Simulation summary

compound	space group	system	functional	remark	result
CSe2 (carbon diselenide)	P4_2/mnm, #136	-	LDA	-	theoretical smallest direct gap 2.335 eV
CePtSi	I4_1md, #109	-	r²SCAN+rVV10	-	density of states within about 0.2 eV of the Fermi level 1.549 states/eV per atom
MnAl6Sn2	P-62m	-	GGA-PBEsol	-	bulk modulus 75 GPa
Co5Au	Cmmm, #65	-	GGA-PBEsol	-	energy of formation 0.12 eV/atom
Cd3Zn3S2Te4	Pm, #6	-	r²SCAN	-	volume 28.4 Å³/atom
Rb3RhO4	I4/mmm	-2% uniaxial strain along [100]	GGA-PBEsol	-	density of states within about 0.2 eV of the Fermi level 0.540 states/eV per atom; spin polarisation near the Fermi level 98.90 %; largest spin moment on one atom 0.902 μB; energy relative to the unstrained cell 1.731 meV/atom; uniaxial stress, positive in tension -1.380 GPa
RuAg2O2F4	C2/m, #12	-1% (010) biaxial strain	r²SCAN	-	longest distance from F to its first shell of neighbours 1.978 Å; strain normal to the (010) plane 0.925 %
CoCuAl2	I4/mmm, #139	-	r²SCAN	-	density 6.090 g/cm³; mean distance to the nearest neighbour 2.464 Å; lattice constant a 4.036 Å; mean distance from the Cu site to its 8 nearest neighbours 2.502 Å
Ta2IrNi8	C2/m, #12	+1.5% (001) biaxial strain	r²SCAN	-	lattice constant a 13.42 Å; lattice constant b 3.691 Å; lattice constant c 5.568 Å; density 12.67 g/cm³; mean distance to the nearest neighbour 2.485 Å; shortest distance from Ni to its first shell of neighbours 2.444 Å
HfAg4Zn	F-43m, #216	same cell size and shape as HfLi4Zn	GGA-PBEsol	-	theoretical band gap 0.00 eV
Ag2GeSTe2	Cmc2_1, #36	-0.8% axial strain in the [100] direction	HSE	-	theoretical smallest direct gap 0.872 eV; median energy of the optical transitions 3.699 eV
HgZr2Mo	P4/mmm, #123	-	revTPSS	-	energy of formation -0.22 eV/atom
Co21NiPt2	Immm	at 3 GPa	r²SCAN	-	net moment 1.70 μB/atom
Hf3Mn2Ag	P4/mmm, #123	-	SG4	-	theoretical band gap 0.00 eV
CuCr5Se8	F-43m, #216	-	r²SCAN	-	theoretical band gap 0.00 eV
ZrRhAs	P4/nmm, #129	-	r²SCAN	-	density of states within about 0.2 eV of the Fermi level 0.745 states/eV per atom
Cs3KAg2As2	Pm, #6	-	GGA-PBEsol	-	transverse speed of sound in a polycrystal 1.253 km/s; elastic Debye temperature 129.3 K
Rb4CuAgP2	Cm	-	PET-OMat-S (machine-learned potential)	-	shear modulus (Hill average) 7.72 GPa; Young's modulus (Hill average) 20.30 GPa; highest zone-centre vibration of the computed cell 313.4 cm⁻¹; energy relative to the C2/m order with 100% unlike pairs 1.287 meV/atom; Poisson's ratio (Hill average) 0.315; longitudinal speed of sound in a polycrystal 2.744 km/s
LaCuAl	P-6m2, #187	-	SevenNet-0 (machine-learned potential)	without LO-TO splitting	top optical phonon 216 cm-1
SiNiGe	Pnma, #62	-	PET-OMat-S (machine-learned potential)	-	shear modulus (Hill average) 56.03 GPa; Young's modulus (Hill average) 143.8 GPa; Poisson's ratio (Hill average) 0.283; longitudinal speed of sound in a polycrystal 5.530 km/s; transverse speed of sound in a polycrystal 3.043 km/s; elastic Debye temperature 413.3 K
Ca2FeO3	Immm, #71	-	PET-OMat-S (machine-learned potential)	-	shear modulus (Hill average) 55.03 GPa; Young's modulus (Hill average) 136.4 GPa; Poisson's ratio (Hill average) 0.240; longitudinal speed of sound in a polycrystal 6.474 km/s; transverse speed of sound in a polycrystal 3.788 km/s; elastic Debye temperature 528.1 K
Au3Al	Immm, #71	-	optB86b-vdW	-	density of states within about 0.2 eV of the Fermi level 0.237 states/eV per atom; mean Fermi velocity 9.310 10⁵ m/s
Pb4CdSe2Te3	R3m, #160	-	r²SCAN	-	hole mass (harmonic mean over directions) 0.607 m_e
Fe3In	Pm-3n	on the lattice of Fe3Cd	PBEsol+DMFT	-	largest lasting moment of a d shell in the paramagnet 2.075 μB; largest instantaneous moment of a d shell 2.493 μB
zinc blende beryllium sulfide	F-43m, #216	-	TPSS	-	theoretical smallest direct gap 5.890 eV
CsSbF4 (cesium tetrafluoroantimonate(III))	C2, #5	-	r²SCAN	doubtful	hole mass (harmonic mean over directions) 4.809 m_e
ZrMnPd6	P4/mmm, #123	-	LDA	doubtful: it includes the strain energy of another functional's geometry	energy of formation -0.48 eV/atom
Zn7S2Se2Te3	R3m	-	PET-OMat-S+D3(BJ) (machine-learned potential)	-	bulk modulus 57 GPa
AuPbBi	P3m1, #156	-	r²SCAN	-	volume 29.5 Å³/atom
RuZrNbN2	R3m, #160	-3% axial strain in the [0001] direction	rSCAN	-	density of states within about 0.2 eV of the Fermi level 0.611 states/eV per atom
W (tungsten)	Pm-3n, #223	under uniaxial strain of -1.5% in the [110] direction, other dimensions fixed	GFN1-xTB (tight binding)	-	energy relative to the unstrained cell 4.904 meV/atom; uniaxial stress, positive in tension -6.216 GPa
MnNiSn4	P4/mmm, #123	-	GGA-PBEsol	not the ground state	energy of formation -0.02 eV/atom